At the r²SCAN+rVV10 level, a surface Ru atom (bonded to H and 12 Ru; 2.1 Å below the adsorbate-free surface's top heavy atom; one of 3 alike) beside reacted SiI4 (split into I3Si (on Ru) and I (on Ru)) on Ru(0001), with a full layer of H in fcc hollows (coverage 0.99 per nm²) (remark: other products may be lower) shows a bond length Ru-H of 1.97 Å, a shortest bond length Ru-Ru of 2.59 Å and a longest bond length Ru-Ru of 2.76 Å.